{"formula": "tetragonal Sr₃Mo₂Se₇", "sg": "#139", "xc": "PBEsol", "enthalpy of formation [eV per atom]": -0.95}
{"formula": "trigonal W₅MoN₆", "sg": "#156", "xc": "r²SCAN", "a-axis lattice constant [Å]": 2.906, "length of lattice vector c [Å]": 19.17, "mass per unit volume [g/cm^3]": 13.02, "average nearest-neighbor distance [Å]": 1.989, "shortest N nearest-neighbour distance [Å]": 1.972, "longest center-to-vertex distance in the N coordination polyhedron [Å]": 2.074}
{"formula": "K2TlPO4", "sg": "Imm2", "xc": "r²SCAN", "enthalpy of formation [eV per atom]": -2.18}
{"formula": "tetragonal CaMgZnSi₂", "sg": "#119", "xc": "PBEsol", "calculated band gap [eV]": 0.00}
{"formula": "MgZrIrIn", "sg": "F-43m", "xc": "HSE06", "calculated direct gap E_g,dir [eV]": 1.873, "directionally averaged hole effective mass (harmonic mean) [m0]": 0.522}
{"formula": "hexagonal YZnPb", "sg": "#194", "xc": "PET-OMAD-S (machine-learned potential)", "volume per atom [Å³ per atom]": 23.3}
{"formula": "B2 RuGa", "sg": "#221", "case": "+1.5% biaxial strain parallel to (001)", "xc": "PBEsol", "remark": "without LO-TO splitting", "maximum zone-center phonon frequency (no LO-TO splitting) [cm^-1]": 217}
{"formula": "triclinic C₁₀H₈Br₂Cl₂N₂Pt", "sg": "#2", "xc": "r2SCAN+D3(BJ)", "longest center-to-vertex distance in the C coordination polyhedron [Å]": 1.386}